First-principles data

[r²SCAN+rVV10] hafnium iron nickel silicide HfFeNiSi₂ (space group I4̄m2, #119): DOS within ~0.2 eV of EF = 0.471 states/eV per atom
[r2SCAN] indium gallium nitride InGa₂N₃ (space group I4̄m2, #119), +1.5% uniaxial strain along [001]: volume = 12.8 Å3/atom
[r2SCAN] Mg2CdN2 (space group C2/m), on the lattice of Mg2ZnN2: calculated lowest direct band-gap energy E_dir = 1.500 eV
[HSE03] C1 Ge1 W2 (space group P6₃/mmc, #194): DOS within ~0.2 eV of EF = 0.399 states/eV per atom, G_Hill = 88.74 GPa, polycrystalline Young's modulus (Hill) = 238.9 GPa, C11 = 349.5 GPa, C12 = 183.9 GPa, C13 = 227.4 GPa